Computed values

We ran DFT (r2SCAN) on H at a vacancy trap site in Rh [Fm3̄m] (vacancies in equilibrium, under 1 bar of H2, if no compound forms) (remark: not checked against measurements) and found that its log10 of the solubility in H atoms per host atom (100 °C) is -23.8, its log10 of the solubility in H atoms per host atom (400 °C) is -14.3 and its log10 of the solubility in H atoms per host atom (800 °C) is -9.9.
When an In atom (neighbours O at 2.07, 2.07, 2.18, 2.21, 2.43 and 2.43 Å; nearest metal Zn at 2.93 Å; 7.57 Å from the defect) at an O vacancy holding one H (charge 0; as H on metal; the missing O was bonded to 2 In and 2 Zn; nearest metals Zn at 1.7 Å, Zn at 1.7 Å, In at 2.7 Å, Ga at 3.0 Å and In at 3.2 Å) in amorphous InGaZnO₄ quenched at 270 K/ps is calculated with LAK on r2SCAN geometries (remark: not checked against measurements; a learned potential made the glass; the structure isn't a minimum in HSE06; it may ionize in a larger cell; the isotropic part lacks core polarization; this form is never the stable one in HSE06), the isotropic ¹¹⁵In hyperfine coupling is 35.8 MHz, the principal ¹¹⁵In hyperfine value (smallest in size) is 35.0 MHz, the principal ¹¹⁵In hyperfine value (middle in size) is 35.4 MHz and the principal ¹¹⁵In hyperfine value (largest in size) is 37.0 MHz.
We ran rev-vdW-DF2 on the reaction MoCl2* + H* → MoCl* + HCl* on Mo(110) (remark: this method puts whole depositions too far uphill) and found that its reaction energy (each species adsorbed separately) is 2.53 eV.
When a defect pair of O-site C and Zr-site Mg in m-ZrO₂ (charge +2, at a 3-fold site of O, C1 symmetry, local vibrational mode: the highest of 3, mainly a stretch of O-C) is calculated with HSE06 at r2SCAN's lattice (remark: its lab check passed, but had no case like this), the harmonic wavenumber is 1346 cm-1.
We ran HSE06 (partly with r2SCAN force constants) + T-matrix and Boltzmann transport on Ga-site Zn in monoclinic Ga₂O₃ (tetrahedral Ga site, charge -1, no free-carrier scattering, averaged over directions) (remark: the same calculation in r2SCAN missed its lab check on dopants that give free carriers; the defect's scattering is probably a little low) and found that its threshold defect concentration (lowering the lattice thermal conductivity at 300 K by 10%) is 2.5e+20 cm⁻³.
We ran rev-vdW-DF2//r2SCAN+rVV10 on the reaction EtOH → C2H5O* + H* (by C-H scission; EtOH = ethanol) on clean Pt(111) surface (1.07 nm² cell) (remark: not checked against measurements; its electronic state is in doubt) and found that its reaction energy (from the separated reactants to the adsorbed products, with the surface annealed) is -0.94 eV.
We ran CCSD(T)//ωB97X-D3(BJ) on the gas-phase dissociative electron attachment e⁻ + InMeCl2 → InMeCl⁻ + Cl (remark: not checked against measurements) and found that its thermochemical threshold energy at 0 K is 1.77 eV.
When lone Pd adatom on a suspended 1H-MoS₂ sheet, one layer thick, with a 21.8° tilt boundary of pentagons and heptagons with S-S bonds (where it lands) is calculated with r2SCAN+rVV10 (remark: the spin state depends on the k-mesh), the Hirshfeld moment of Pd is 0.11 μB and the net spin moment is 2 μB.
We ran r2SCAN+rVV10 on a gain peak (mostly the bend of OH bonded to Mo and Si) in the infrared difference spectrum (after less before, reacting groups only, field normal to the surface, 20 cm-1 line width) of the step Mo(CO)6 → Mo(CO)5* + CO on Q³ α-cristobalite SiO₂(101) surface (4.9 SiOH nm⁻²) (1.6 nm² cell) (remark: not checked against measurements; the product may have lower forms) and found that its infrared intensity gained (per cell, as that of one line of the same height) is 49 km/mol.
When amorphous Ru2Al3 (melt-quenched) is calculated with LDA on PBEsol geometries (remark: a learned potential made the glass), the density of states at the Fermi level is 0.45 states/(eV atom) and the energy above the I4/mmm crystal is 0.282 eV/atom.
We ran DFT (LDA) on Ca₂SnO₄ [Pbca] and found that its static permittivity (at 0 K) is 13.
We ran r2SCAN-D4//ωB97X-D3(BJ) on the product complex of the gas-phase ligand exchange Ni(CH2CHCH2)Cp + SiH3N(CH3)2 → Ni(N(CH3)2)Cp + SiH3CH2CHCH2 (singlet) (remark: not checked against measurements) and found that its enthalpy at 298 K relative to the separated reactants is 48.8 kJ/mol.
When the reaction O-H* + MoOCl4 → O-MoOCl3* + HCl at a full inhibitor layer of bis(dimethylamino)dimethylsilane (bound by SiMe2(NMe2)2 + H* → SiC4H12N* + C2H7N; 1.8 per nm²), less one molecule per cell, on OH-terminated amorphous Al₂O₃ (7.2 OH nm⁻²) (1.11 nm² cell, gas at 10 Pa) is calculated with transition-state theory on HSE06-D3(BJ)//r2SCAN+rVV10 (remark: not checked against measurements; one patch of a glass that a learned potential made; other bonds change too; the slab has a lower form; with estimated vibrations), the log10 of the reverse rate constant in s⁻¹ (400 °C) is 5.6, the Arrhenius activation energy of desorption of the gaseous product (400 °C) is 0.24 eV and the log10 of the rate constant of desorption of the gaseous product in s⁻¹ (400 °C) is 12.4.
We ran rev-vdW-DF2 on Al(CH3)I2 adsorbed on Al-terminated Al3Ta(110) and found that its shortest bond from adsorbate Al to surface Ta is 2.78 Å, its shortest bond from adsorbate Al to surface Al is 2.94 Å, its shortest bond from adsorbate I to surface Al is 2.75 Å, its Al-C bond length within the adsorbate is 1.99 Å, its C-H bond length within the adsorbate is 1.10 Å and its longest Al-I bond length within the adsorbate is 2.85 Å.
We ran HISS on C in an interstitial position in baddeleyite-type HfO₂ (net spin 0 μB at charge 0 and 1 μB at charge -1, in a metastable form at charge -1) (remark: a lower electronic state was found; one charge is never the lowest (negative U); the host also self-traps holes; such barriers missed their lab check, and real ones can be far lower) and found that its classical capture barrier from the configuration-coordinate curves (hole capture at charge -1) is 1.57 eV and its Marcus capture barrier (hole capture at charge -1) is 1.23 eV.
We ran transition-state theory on optB88-vdW//r2SCAN+rVV10 on tetrakis(dimethylamido)hafnium adsorbed on a full inhibitor layer of 1-hexyne (bound by BuCCH → C6H9* + ½ H2; 6.1 per nm²) on bare Cu(111) (1.48 nm² cell, gas at 10 Pa) (remark: not checked against measurements; with estimated vibrations) and found that its log10 of the equilibrium fractional coverage by the intact molecule, ignoring reactions (250 °C) is -9.9.